N2H4 adsorbed on CO-precovered Mo(110) with 7.1 CO per nm² (1.12 nm² surface supercell) was studied in rev-vdW-DF2, where its shortest adsorbate-to-substrate N–Mo bond distance equals 2.27 angstrom, its N-H bond length of the adsorbed species equals 1.03 angstrom and its N–N bond length in the adsorbate equals 1.47 angstrom.